clean W(110), band of the W-O stretch of O bonded to Mo and W (mixed with the Mo-O stretch of O bonded to Mo and W; one mode per cell) at the reacting site after the step MoO2Cl2 → MoOCl2* + O*, cell area 1.1 nm² by rev-vdW-DF2 (remark: such values missed their lab check in r2SCAN+rVV10; the product may have lower forms) -> harm. freq. 441 1/cm
Pt segregant at the coincidence interface between Mo(110) and β-Si3N4(0001), A = 1.05 nm² per solute, coincidence lattice of 15:2 surface meshes, azimuthal rotation 19.5°, Si3N4 strained by 3.6% and 1.5% by r²SCAN (remark: not checked against measurements; an idealized interface, with no sites tried inside the Si3N4; the fracture surfaces are metastable) -> surface segregation energy, substitutional solute in bulk Mo to the Mo fracture surface, negative if bound -1.30 eV
zinc-blende ZnS (F-43m), Pb on Zn's site by HSE (remark: a further charge may be stable) -> highest stable charge state 2 e, lowest thermodynamically stable charge state 0.00 e
the aqueous conversion of [La(C4H5O6)(H2O)7]²⁺ (square antiprismatic, singlet, ligand bound by 1 carboxyl O, protonated at alcohol O ×2 and carboxyl O) to [La(C4H5O6)(H2O)6]²⁺ (dodecahedral, singlet, ligand bound by 1 alcohol OH and 1 carboxyl O, protonated at alcohol O, carboxyl O and coordinated alcohol O), balanced by liquid water; ligand, in any protonation state: L-tartrate by ωB97M-V/SMD//B3LYP-D4 with no outer waters (remark: not checked against measurements) -> ΔG⦵ at 25 °C -7.2 kJ/mol
amorphous In-Zn mixed oxide with a molar In-to-Zn ratio of 5:1, O atom (bonded to 4 In at 2.07 to 2.23 Å), quenched structure 3, no defects by LAK on r²SCAN geometries (remark: such values missed their lab check; a learned potential made the glass; the sign means little, as η is near 1) -> C_Q(¹⁷O) -1.42 MHz
wet chemical oxidation of the Ge-Se bond in GeSe (cluster model GeH2(OH)-SeGeH3) by aqueous H2O2, multistep oxidation in 1 M etchant with 3 extra explicit solvent waters by LC-ωPBE-D3(BJ)/SMD//B3LYP-D4 (remark: this method missed its lab check; the change with temperature is unreliable; B3LYP-D4 and ωB97M-V disagree, so the saddle may be misplaced) -> log10 of the per-bond transition state theory rate in s⁻¹ at 80 °C in 1 M etchant -13.5
clean monoclinic HfO2(-111) surface, Cl atom (in Cl3Si; bonded to Si, and to Hf of the surface) of the adsorbed product of the step SiCl4 → SiCl3* + Cl*, coverage 0.76 × 10¹⁴ cm⁻² by HSE06 ΔSCF on r²SCAN+rVV10 geometries (remark: its lab check passed, but had no case like this; the product may have lower forms) -> binding energy Eb of the chlorine 2p3/2 level with respect to the vacuum level of the surface without adsorbates (calibrated to one measured line) 205.64 eV
amorphous In-Ga mixed oxide with a molar In-to-Ga ratio of 1:1, O atom (bonded to 3 Ga; 3.48 Å from the defect) at an O vacancy with one H 2.5 Å away (charge -1; as H on metal; the missing O was bonded to 3 In; the metals nearest to the vacant site are In at 1.6 Å, In at 1.9 Å, In at 2.2 Å, Ga at 3.2 Å and In at 3.5 Å) by LAK on r²SCAN geometries (remark: such values missed their lab check; a learned potential made the glass; metals trap two of the electrons, and in HSE06 such forms are almost never as stable as charge +1) -> C_Q(¹⁷O) 5.85 MHz
amorphous In-Zn mixed oxide with a molar In-to-Zn ratio of 2:1, O atom (bonded to 2 In and 2 Zn; 2.74 Å from the defect) at an O vacancy with one H 4.4 Å away (charge -1; as H on metal; the missing O was bonded to 2 In and 2 Zn; the metals nearest to the vacant site are In at 1.8 Å, In at 2.0 Å, Zn at 2.2 Å, Zn at 3.2 Å and In at 3.5 Å) by r²SCAN (remark: not checked against measurements; a learned potential made the glass; the structure isn't a minimum in HSE06; it may ionize in a larger cell; metals trap two of the electrons, and in HSE06 such forms are almost never as stable as charge +1; without the cell's charged background, about 0.2 eV higher per unit of positive charge; with the core hole its sign may differ) -> initial-state ΔBE(O 1s) vs. the O mean in the defect-free film 0.06 eV, initial-state oxygen 1s core-electron binding energy minus that of the same atom without the defect 0.14 eV
W(NtBu)2(NMe2)2 adsorbed on Si(100)-(2×1), with one NH2 and one H on each dimer, and every NH2 on the same side of the row, molecular adsorbate, areal density 0.42 nm⁻² by r²SCAN+rVV10 -> energy cost of deforming the surface to its adsorbed geometry 0.05 eV, energy cost of distorting the adsorbate from its free geometry to its adsorbed geometry 0.04 eV, interaction term of the adsorption energy, with adsorbate and surface in their deformed geometries -0.89 eV, nonlocal correlation contribution to the adsorption energy (dispersion) -0.55 eV
the reaction HCOOH* → HCOO* + H* on Mo(110) precovered with 7.1 CO per nm², 1.12 nm² cell by rev-vdW-DF2 (remark: this method missed its lab check on clean surfaces' barriers; the layer rearranges into a higher form than its reference, and a lower one may exist) -> barrier height from the adsorbed reactant to the transition state 0.64 eV, transition-state energy relative to the separately adsorbed products 1.45 eV, change in transition-state energy from the clean surface, with both energies relative to the gas 0.30 eV
the aqueous cleavage of the Ge-H bond of GeH2(GeH3)-H (a cluster model of germanium) by NH2O⁻, 3 further explicit waters, etchant at 1 mol/L, an alternative to the lowest path found, associative path by ωB97M-V/SMD//B3LYP-D4 (remark: this method missed its lab check; ωB97M-V's barriers for Ge and SiGe are far above those from measured etch rates) -> free energy of activation ΔG_act (25 °C, max. rise from reactants or any prior minimum) 124.5 kJ/mol
hydroxylated anatase TiO2(001) surface (4.7 terminal OH/nm²), C atom (in C4H13N2Si; bonded to 3 H and N; 2.2 Å above the adsorbate-free surface's top heavy atom) of the adsorbed product of the step O-H* + SiH(NMe2)3 → O-SiH(NMe2)2* + HNMe2, coverage 0.78 × 10¹⁴ cm⁻² by r²SCAN on r²SCAN+rVV10 geometries (remark: the real surface's full reconstruction is left out; the product may have lower forms) -> ground-state Bader charge of C 0.32 e, Q_Bader of C (final state, incl. core-hole charge) -0.76 e, extra electrons in the adsorbate's Bader volumes with the core hole relative to the ground state (overestimate of charge transfer) 0.08
silicon carbide (P6_3mc, No. 186), 6H, (0001)[2-1-10] shear, all other stress components relaxed by r²SCAN -> d_min(Si–C) at peak stress (neighbor pairs of the unstrained lattice) 1.81 Å, max. Si-C interatomic distance at max. stress (zero-strain neighbor list) 2.01 Å
amorphous Ga-Zn mixed oxide with a molar Ga-to-Zn ratio of 2:1, O atom (bonded to 2 Ga and 1 Zn; 3.88 Å from the defect) at an O vacancy with one H 3.6 Å away (charge -1; as H on metal; the missing O was bonded to 2 Ga and 1 Zn; the metals nearest to the vacant site are Ga at 1.5 Å, Ga at 1.6 Å, Zn at 2.1 Å, Ga at 3.2 Å and Ga at 3.2 Å) by r²SCAN (remark: such values missed their lab check; a learned potential made the glass; metals trap two of the electrons; includes a lasting rearrangement of the glass) -> C_Q(¹⁷O) 5.51 MHz, EFG asymmetry parameter η 0.06
Mo2C (Pbcn), (010) surface, ζ-Fe2N-type structure, axes a < c < b, 18.2 Å slab, relaxed in the 1×1 cell, cut between atomic planes 1.54 Å apart, with Mo and C outermost on both sides, for the Mo atom 1.49 Å below the outermost atom by r²SCAN (remark: r2SCAN probably overstates the clean faces' magnetism) -> outward relaxation relative to the bulk-terminated position 0.05 Å, magnitude of the lateral shift from the unrelaxed bulk position 0.06 Å, Bader effective charge Q 0.78 e, closest Mo-C contact 2.122 Å
ferroelectric orthorhombic (Pca2_1) Hf0.5Zr0.5O2(001) sandwiched between RuAl(110) electrodes under short-circuit conditions, 8 cation planes thick, ordered alloy, CsCl-type RuAl strained to fit the film, abrupt single-domain model, polarization counted from cubic fluorite, with 1/2 F added for each outermost cation at its top interface, polarized toward the top interface, at the interface that the polarization points toward by r²SCAN+rVV10 (remark: not checked against measurements) -> interlayer spacing between the last cation layer of the film and the first electrode layer 2.64 Å, out-of-plane buckling of the electrode's atomic layer adjacent to the film 0.37 Å, σ_Bader (electrode half next to the interface) 1.94 e/nm², mean Bader charge on the outermost fluorine atoms of the film -0.80 e, mean Bader charge on the outermost oxygen atoms of the film -1.37 e, largest outward offset of the film's F from its terminal cation layer 0.03 Å
α-quartz SiO2(10-10) with 7.6 vicinal silanols per nm², band of the O-H stretch of hydrogen-bonded OH bonded to Si (the lower in wavenumber of 2 such; one mode per cell) at the reacting site after the step O-H* + HfCl4 → O-HfCl3* + HCl, 1.3 nm² cell by r²SCAN+rVV10 (remark: such values missed their lab check in r2SCAN+rVV10; the product may have lower forms; rough for a hydrogen-bonded group) -> band position with Morse anharmonic correction 3244 1/cm
free-standing ZrO2 slab (parent phase: tetragonal P42/nmc, orientation: (101), cation layers: 6), Miller indices on a 3.6 × 3.6 × 5.2 Å lattice, bare, 1 Sn dopant(s) on Zr sites per 45 Å², dopants in the first cation plane by r²SCAN+rVV10 (remark: not checked against measurements) -> solution energy (taking up rutile SnO2 and giving off monoclinic ZrO2) 0.352 eV per Sn, change in the vacuum level difference across the slab relative to the undoped slab (surface closer to the dopants minus surface farther away) -0.01 eV
amorphous indium gallium zinc oxide with an atomic ratio of In:Ga:Zn = 2:1:2, In atom (neighbours O at 2.07, 2.11, 2.12, 2.16 and 2.18 Å; nearest metal Zn at 3.00 Å; 5.28 Å from the defect) at an O vacancy holding one H (charge 0; as H on metal; the missing O was bonded to 2 Ga and 1 Zn; nearest metals Ga at 1.7 Å, Zn at 1.9 Å, Ga at 2.3 Å, Zn at 3.0 Å and In at 3.4 Å) by LAK on r²SCAN geometries (remark: a learned potential made the glass; it may ionize in a larger cell; this form is never the stable one in HSE06) -> atomic s spin population ρs in the PAW sphere 0.007 electrons, p-orbital spin population in the atom's PAW sphere 0.003 electrons, on-site d spin population (PAW sphere) 0.001 electrons
the reaction Ir(cod)(Cp)* → Ir(cyclo[CCH2CH2CHCHCH2CH2CH])(Cp)* + H* on Ir(111) precovered with 5.6 NH per nm², 1.61 nm² cell, cod: 1,5-cyclooctadiene by optB88-vdW//rev-vdW-DF2 (remark: the same calculation in rev-vdW-DF2 missed its lab check on clean surfaces' barriers; the layer has a lower arrangement that the search missed; the layer rearranges into a higher form than its reference, and a lower one may exist; the search may have missed a lower arrangement of the layer) -> barrier height from the adsorbed reactant to the transition state 1.42 eV, apparent activation energy relative to the gas-phase reactant 0.19 eV
2D NbOFCl of NbOI2 type with alternating Cl–F bridge order and metal pairing across Cl, antipolar form with alternate rows of cells pointing opposite ways, on the polar phase's lattice by r²SCAN (remark: not checked against measurements) -> relative energy vs. the polar state -11.90 meV per 8-atom cell
the reaction SiH3F* → SiH2F* + H* on Si-terminated HfSi(210) (axes b < c < a) by r²SCAN+rVV10//rev-vdW-DF2 (remark: not checked against measurements) -> reaction energy with each species adsorbed separately 0.17 eV
H interstitial in amorphous In-Ga-O (In:Ga = 2:1), EF at CBM, ½H2 as reference state, 180-atom structure no. 5 by DD-PBE0 (remark: a learned potential made the glass; not checked against measurements) -> formation energy E_f at the most favorable site for OH with two neighboring trapped electrons at charge -1 0.12 eV
amorphous In-Zn mixed oxide with a molar In-to-Zn ratio of 1:5, O atom (bonded to 1 In and 3 Zn; 2.75 Å from the defect) (the higher in coupling of 2 such) at an O vacancy holding two H (charge 0; as two H on metals; the missing O was bonded to 4 Zn; nearest metals Zn at 1.9 Å, Zn at 1.9 Å, Zn at 2.3 Å, Zn at 2.4 Å and Zn at 3.1 Å) by LAK on r²SCAN geometries (remark: such values missed their lab check; a learned potential made the glass) -> C_Q(¹⁷O) 2.26 MHz
H interstitial in amorphous Ga-Zn-O (Ga:Zn = 5:1), number of atoms: 174, sample index: 6 by DD-PBE0 + transition-state theory with r²SCAN prefactors (remark: a learned potential made the glass; the activation energy is too high, to judge by measurements) -> log₁₀ Dq (cm² s⁻¹), q = +1, at 100 °C -25.1, log₁₀ Dq (cm² s⁻¹), q = +1, at 200 °C -20.0, log₁₀ Dq (cm² s⁻¹), q = +1, at 300 °C -16.6, log₁₀ Dq (cm² s⁻¹), q = +1, at 400 °C -14.2
amorphous In-Ga mixed oxide with a molar In-to-Ga ratio of 1:2, O atom (bonded to 3 Ga; 2.83 Å from the defect) at an O vacancy holding two H (charge +2; as one H on metal and a hydroxyl; the missing O was bonded to 3 Ga; nearest metals Ga at 2.0 Å, Ga at 2.1 Å, Ga at 2.3 Å, Ga at 2.8 Å and Ga at 3.1 Å) by HSE06 on r²SCAN geometries (remark: such values missed their lab check; a learned potential made the glass) -> C_Q(¹⁷O) 5.78 MHz
pentatitanium trisilicide (P6_3/mcm, No. 193), interstitial fluorine diffusion, slowest diffusion direction, parallel to the (001) plane by r²SCAN + harmonic transition-state theory (remark: not checked against measurements) -> log10 of the diffusion coefficient in m²/s at 100 °C -65.8, log10 of the diffusion coefficient in m²/s at 400 °C -39.0, log10 of the diffusion coefficient in m²/s at 800 °C -26.6, activation energy for diffusion from the Arrhenius slope at 400 °C 4.45 eV, log10 of the diffusion pre-exponential factor D0 (m²/s) at 400 °C -5.7
ruthenium (P6_3/mmc, No. 194), O-P pair (interstitial O and P on Ru's site), 96-site cell, 1.66 Å separation, no common host neighbours, O with 3 Ru neighbours by r²SCAN (remark: not checked against measurements) -> binding energy of the complex (positive if association is favoured) 1.359 eV
In2O3 (amorphous), O atom (bonded to 4 In at 2.13 to 2.29 Å) (the higher in coupling of 2 such), quenched structure 7, no defects by r²SCAN with semicore states (remark: such values missed their lab check; a learned potential made the glass; the sign means little, as η is near 1) -> C_Q(¹⁷O) 2.00 MHz
wurtzite ZnO (P63mc), N on O's site next to Si on Zn's site, charge +1, Cs symmetry, local vibrational mode: the 5th highest of 10 by r²SCAN (remark: may lie within the host's longitudinal optical band) -> KE(defect N)/KE(mode) 0.61, KE(O)/KE(mode) for O at 1.69 Å from defect Si (maximum over 3 such atoms) 0.07, mode kinetic energy fraction on O at 1.69 Å from the defect Si atom (2nd highest value among 3 such neighbors) 0.04, fractional contribution to the mode's kinetic energy from the 3rd largest contributor of 3 oxygen atoms 1.69 Å from the defect's silicon 0.03, KE(defect Si)/KE(mode) 0.03, angle between the c axis and the displacement of the defect N atom 53 °
O diffusion into the Si-terminated ZrSi2(021) surface, c < a < b axes, O loading 9.8 atoms/nm² (6 per cell), one atom—the most weakly bound—going from its preferred surface site to its preferred site ≤ 2.58 Å deep, rest of the layer on the surface by RPBE on rescaled rev-vdW-DF2 geometries (remark: not checked against measurements; magnetic, but relaxed without spin) -> overall energy barrier without zero-point correction 0.94 eV